Calculated properties

At the HSE06-D3//r2SCAN+rVV10 level, H2O2 adsorbed on Si(110), with one H on each top Si atom (coverage 0.80 per nm², intact) (remark: not checked against measurements; at best metastable, as a reacted form is lower in r2SCAN+rVV10) shows an adsorption energy (negative if bound) of -0.19 eV.

At the rev-vdW-DF2 on r2SCAN+rVV10 geometries level, one HF molecule in amorphous SiO2 of ordinary density, built by bond switching (at one cell's lowest site, centred 2.6 Å from the nearest atom of the undisturbed glass, closest contact H to O 1.66 Å) (remark: not checked against measurements; the glass is a bond-switching model) shows a solution energy (from the free gas, negative if bound) of -0.51 eV.

At the r2SCAN with semicore states level, an O atom (bonded to 2 In and 1 Zn at 2.03 to 2.13 Å) in amorphous In-Zn oxide (In:Zn = 1:2) (defect-free, quenched sample 6) (remark: such values missed their lab check; a learned potential made the glass) shows a quadrupole coupling C_Q of ¹⁷O of -4.04 MHz.

At the detailed balance with unit sticking on optB88-vdW//rev-vdW-DF2 level, cyclo[CH(SiCl3)CHCHCHCH] adsorbed on Si/Ti-terminated C54-TiSi2(131) (axes a < b < c) (remark: the same calculation in rev-vdW-DF2 missed its lab check on binding energies; some starts fell apart, so it may be short-lived) shows a log10 of the desorption rate constant in s⁻¹ (200 °C) of -1.1, a log10 of the desorption rate constant in s⁻¹ (300 °C) of 2.4 and a log10 of the desorption rate constant in s⁻¹ (400 °C) of 4.7.